RPBE run on a single Sb adatom on Ru(0001) (remark: not checked against measurements) finished: energy of adsorption from the free atom (negative for stable adsorption) = -3.932 eV
DD-r2SCAN run on β-Si3N4 [P63/m], Ir on Si's site, in its lowest form at each charge (remark: the spin is unsure; not checked against measurements) finished: relaxation volume in charge state -1 with the Fermi level at the valence band maximum = 8.8 Å³, relaxation volume ΔV_rel of the -1 charge state, Fermi energy at the conduction band edge = 6.5 Å³
r2SCAN+rVV10 on rescaled rev-vdW-DF2 geometries run on Ga_Si in WSi2(112) (tetragonal phase, Si termination, depth 0.5 Å) (remark: the same calculation in rev-vdW-DF2 missed its lab check on pure metals) finished: E_form(Ga_Si) with respect to GaH3(g) − 3/2 H2(g) and solid Si = -1.53 eV, energy of the impurity at this site relative to the same kind of site 4.4 Å deep (negative means more stable here) = -0.57 eV
HISS run on O_i defect in amorphous In-Zn oxide, cation ratio In:Zn = 1:2, at a site where it rests at charge 0 as a peroxide ion, with O bonded to In at 2.18 Å, In at 2.23 Å, In at 2.32 Å, and O bonded to Zn at 2.02 Å, Zn at 2.05 Å, Zn at 2.27 Å (remark: a learned potential made the glass; not checked against measurements, and a related check on crystals missed; a single hole may be bound too weakly; one site in one model; includes a lasting rearrangement of the glass; a lower form of another sort isn't counted) finished: E_CBM - E(0/1-) = 0.25 eV, E_CBM - E(1-/2-) = 1.70 eV, E(0/1-) - E_VBM = 2.59 eV, E(1-/2-) - E_VBM = 1.14 eV
r2SCAN+rVV10 run on o-HfO2 (Pca2₁, polar), +3% biaxially strained (111) film, homogeneous polarization reversal by polar/spacer layer interchange finished: mean distance moved by the anions relative to the cations = 0.494 angstrom, average effective charge carried by an anion during switching = -1.92 e
HSE06 (relaxed in HSE06) run on interstitial H in amorphous In-Ga-Zn oxide (In:Ga:Zn = 3:1:2), 168-atom sample no. 2, Fermi level at the conduction band minimum, against ½H2 (remark: a learned potential made the glass; not checked against measurements; includes a lasting rearrangement of the glass) finished: energy of formation at the most favourable site as a hydroxyl group with two neighbouring trapped electrons (charge -1) = 0.22 eV
rev-vdW-DF2 on r2SCAN+rVV10 geometries run on amorphous SiOCN (hydrogen content 11 at.%, cell composition Si40O40N18C10H14), reaction Si-N + NH3 → Si-NH2 + H-N of one molecule with one Si-N bond, single representative site, bond length 1.77 Å, nearest neighbors 1 O, 2 N and 1 C for the attacked Si and 3 Si for the leaving N, Si–N–Si angles of 107° and 122° with the breaking bond (remark: the same calculation in r2SCAN+rVV10 missed its lab check on reaction energies; the glass is a bond-switching model; other bonds change too) finished: E(product) − E(empty glass) − E(free molecule) = 1.58 eV
B2GP-PLYP-D3(BJ)//ωB97X-D3(BJ) run on gas-phase dissociative electron attachment e⁻ + SiCl(OMe)2 → SiCl(OMe)⁻ + OCH3 (remark: not checked against measurements) finished: thermochemical threshold Eth(0 K) = 2.52 eV
rev-vdW-DF2 run on H/Ge(100)-(2×1) at 1 ML coverage (one H on each dimerized Ge), band of the symmetric Hf-N stretch of N bonded to two C and Hf (mixed with the rock of CH3 bonded to N; one mode per cell) at the reacting site after the step Ge-H* + Hf(NMe2)4 → Ge-Hf(NMe2)3* + HNMe2, A_cell = 1.3 nm² (remark: the product may have lower forms) finished: mean length of the bonds involved in the stretch = 2.014 angstrom
HSE06-D3(BJ)//r2SCAN+rVV10 run on clean In2O3(111) surface of the bixbyite phase, reaction In* + 3 HCl(g) + NMe3(g) → In vacancy holding 3 H + InCl3(NMe3)(g) at a top In atom (originally bonded to 5 O), A = 1.78 nm² per surface cell (remark: not checked against measurements; the last uptake includes an O atom's return to its site) finished: overall ΔE per removed atom = -2.99 eV
r2SCAN+rVV10 run on clean Re(0001), etch step XeF2(g) → F (on 1 Re) + XeF (on 3 Re) (XeF2 breaking its Xe-F bond), A = 1.05 nm² per surface cell (remark: not checked against measurements) finished: reaction energy relative to the separated reactants = -2.76 eV
PBE0-D3(BJ)//ωB97X-D3(BJ) run on gas-phase ion-pair formation e⁻ + 4-MeOC6H4NH2 → C7H8NO⁺ (SMILES COc1ccc([NH])cc1) + H⁻ + e⁻, parent molecule: 4-methoxyaniline (remark: not checked against measurements) finished: thermochemical threshold Eth(0 K) = 10.18 eV
GGA-PBEsol run on zinc blende AlN doped with 20.8% Sc on the cation sites, fully relaxed, single Al38Sc10N48 SQS (remark: not checked against measurements) finished: energy relative to the wurtzite phase = 82.8 meV per formula unit
ωB97M-V on a saddle from the learned potential OrbMol-v2 run on gas-phase insertion pathway from TiI4 + SiH2 to Ti(SiH2I)I3 (remark: not checked against measurements; DFT didn't confirm this saddle) finished: electronic energy of the transition state for step 2 of 2 on the singlet pathway relative to the separated reactants = -178.2 kJ mol⁻¹
HSE06 on r2SCAN geometries run on indium zinc oxide (amorphous, 1 In per 1 Zn), O atom (bonded to 4 Zn at 1.89 to 2.00 Å), quenched, defect-free, sample ID 1 (remark: such values missed their lab check; a learned potential made the glass) finished: C_Q(¹⁷O) = 1.00 MHz
r2SCAN-D4/SMD//B3LYP-D4 run on silicon–hydrogen bond hydrolysis by liquid water for silicon modeled as a Si(SiH3)2F-H cluster, in neat water with 3 additional explicit waters, associative route (remark: this method missed its lab check; the change with temperature is unreliable) finished: common logarithm of the transition-state theory (TST) rate per bond per second in pure water at 80 °C = 3.0, common logarithm of the transition-state theory (TST) rate per bond per second in pure water at 160 °C = 3.3
RPBE//rev-vdW-DF2 run on CoCp(CO) adsorbed on Al/Co-terminated CoAl(110) (remark: the same calculation in rev-vdW-DF2 missed its lab check) finished: ΔE_form (ref. Co(s), CH4(g), H2O(g), H2(g)) = 7.56 eV
harmonic transition-state theory on optB88-vdW//rev-vdW-DF2 run on dissociation of adsorbed MoO((CH3)3CN) into adsorbed MoO and adsorbed (CH3)3CN on Mo(321) (remark: the same calculation in rev-vdW-DF2 missed its lab check on barriers) finished: log10 of the forward rate constant in s⁻¹ at 200 °C = 5.3, log10 of the forward rate constant in s⁻¹ at 300 °C = 6.7, log10 of the forward rate constant in s⁻¹ at 400 °C = 7.6, log10 of the backward rate constant in site⁻¹ s⁻¹ at 300 °C and unit coverages = 6.4
DD-r2SCAN run on c-silicon, Zr_i, spin magnetic moments of 2 and 3 μB in charge states +2 and +1, respectively (remark: the spin is unsure; such values missed their lab check) finished: relaxation energy in charge state +2, from the equilibrium geometry of charge state +1 = 0.08 eV, mean number of phonons emitted (Huang–Rhys factor) on relaxing in charge state +2 from the charge +1 geometry = 2.9, effective phonon frequency ħΩ for charge state +2 in the +2/+1 configuration coordinate diagram = 26 meV, relaxation energy in charge state +1, from the equilibrium geometry of charge state +2 = 0.08 eV, mean number of phonons emitted (Huang–Rhys factor) on relaxing in charge state +1 from the charge +2 geometry = 2.7, effective phonon frequency ħΩ for charge state +1 in the +2/+1 configuration coordinate diagram = 28 meV
B2GP-PLYP-D3(BJ)//ωB97X-D3(BJ) run on gas-phase dissociative ionization e⁻ + Hguan → CH3CHNC(N(CH3)2)NHCH(CH3)2⁺ + CH3 + 2 e⁻, parent molecule: N,N'-diisopropyl-N'',N''-dimethylguanidine (remark: this method's mean absolute error is over its lab check's limit) finished: thermochemical threshold Eth(0 K) = 7.72 eV
LC-ωPBE-D3(BJ)/SMD//B3LYP-D4 run on rupture of the Si–N linkage of Si(NHSiH3)2(NH2)–NH2 (a molecular model of silicon nitride) by HF and H3O⁺ acting together in water, 3 additional explicit water molecules, 1 M preassociated etchant, associative pathway (remark: this method missed its lab check; no saddle was found, so a constrained structure stands in for it) finished: ΔG(separated reactants → Si-N cleavage TS3) at 25 °C = -56.6 kJ mol⁻¹
transition-state theory with Eckart tunneling on PW6B95-D3(BJ)//ωB97X-D3(BJ) run on reaction of Ti(CH3)Cl3 with SiH4 to form Ti(SiH3)(CH3)Cl2 and HCl in the gas phase (remark: not checked against measurements) finished: log10 of the bimolecular rate constant in cm³/(molecule·s) at 100 °C (high-pressure limit) = -39.3, log10 of the bimolecular rate constant in cm³/(molecule·s) at 200 °C (high-pressure limit) = -33.7, log10 of the bimolecular rate constant in cm³/(molecule·s) at 300 °C (high-pressure limit) = -30.0, log10 of the bimolecular rate constant in cm³/(molecule·s) at 400 °C (high-pressure limit) = -27.4
r2SCAN+rVV10 run on wurtzite GaN with Sr on 4.17% of the cation sites and Zr on 4.17% of the cation sites, stress-free, one quasi-random Ga44Sr2Zr2N48 cell, single domain (remark: this method missed its lab check) finished: 33 component of the piezoelectric strain tensor d = 4.1 pm/V, 31 component of the piezoelectric strain tensor d = -1.9 pm/V, 15 component of the piezoelectric strain tensor d = -3.9 pm/V, d33,f (clamped film, along c) = 2.90 pm/V
GGA-PBEsol run on Cu3Al [Pmmn], Al randomly substituted for Cu, c = 6.2/100 per lattice site, or 8% relative to Cu sites only finished: typical dNN(Al–Al) = 2.70 angstrom, typical interatomic distance from aluminum to the closest copper atom = 2.52 angstrom, typical dNN(Cu–Cu) = 2.55 angstrom
r2SCAN-D4/SMD//B3LYP-D4 run on formation of SiH3(OH) and GeBr(OH)3 from HBr and Ge(OH)3(OSiH3) in aqueous solution, 1 M undissociated species in pure water, implicit solvent only (remark: checked against only a few measurements) finished: ΔG of reaction (25 °C) = -32.7 kJ mol⁻¹
CCSD(T)//ωB97X-D3(BJ) run on gas-phase dissociative ionization e⁻ + AsH2(OEt) → AsH2 + OEt⁺ (rearranged) + 2 e⁻ (remark: not checked against measurements) finished: thermochemical threshold Eth(0 K) = 9.19 eV
r2SCAN+rVV10 run on Ta6/Ir(111), unreacted adsorbed state (remark: this method missed its lab check; a larger cell may hold a lower, longer shape; the program warned about an electronic state) finished: energy of the heaped or upright form less the flat-lying form = 0.77 eV
ωB97M-V//ωB97X-D3(BJ) run on gas-phase dissociation YCl3(SMe2) → YCl3 + Me2S (remark: not checked against measurements) finished: bond dissociation energy at 0 K = 1.26 eV
LC-ωPBE-D3(BJ)/SMD//B3LYP-D4 run on Si–O bond cleavage in SiF3-OSi(OH)2F (a cluster model of SiO2) by OH⁻ in aqueous solution, extra explicit waters: 3, etchant: 1 M, mechanism: associative, path: alternative to the lowest found (remark: this method missed its lab check; the vibrations don't confirm a saddle) finished: maximum Gibbs energy rise from the reactants or any minimum to a later transition state at 25 °C = 66.9 kJ mol⁻¹
HSE06 on r2SCAN geometries run on amorphous InGaZnO4, O atom (bonded to 2 In and 1 Ga; 3.21 Å from the defect) at an O vacancy (charge 0; the missing O was bonded to 1 In, 1 Ga and 1 Zn; nearest metals Zn at 1.7 Å, Ga at 1.7 Å, In at 2.5 Å, Ga at 2.6 Å and In at 2.9 Å) (remark: such values missed their lab check; a learned potential made the glass; includes a lasting rearrangement of the glass) finished: C_Q(¹⁷O) = 5.85 MHz
HSE06 on r2SCAN geometries run on amorphous In-Ga-Zn-O (In:Ga:Zn = 3:1:1), H atom (neighbours In at 1.80 Å (which has 5 O), In at 2.17 Å (5 O); nearest O at 2.46 and 2.72 Å) at interstitial H (charge -1; as H on metal; nearest metals In at 1.8 Å, In at 2.2 Å, Ga at 2.9 Å, In at 3.0 Å and Zn at 3.7 Å) (remark: such values missed their lab check, which had only other elements; a learned potential made the glass; usually not the lowest form at this charge; includes a lasting rearrangement of the glass) finished: C_Q(²H) = 0.044 MHz, quadrupolar asymmetry parameter ηQ = 0.37
rev-vdW-DF2//r2SCAN+rVV10 run on Mo(CO)6 adsorbed on amorphous SiO2 with 4.1 F per nm², coverage 0.69 per nm², intact (remark: not checked against measurements; one small patch, and a learned potential made the glass; the surface is metastable, as it has a lower form) finished: adsorption energy, defined as E(adsorbate/surface) − E(surface) − E(free adsorbate) = -0.51 eV